compound, symmetry, case, method, calculated minimum direct band gap [eV]
In2GeS, I-42d, -, r2SCAN, 0.341
Na₅CuO₂Te, "P4/mmm, #123", -, PBEsol, 1.631
CdZn₂S₃, "I-4m2, #119", "(001)-plane biaxial strain: +3%, cell clamped out of plane", GW (G₀W₀@PBE), 2.421
PbCd3S2Te2, P3m1, on the lattice of HgCd3S2Te2, HSE06, 1.462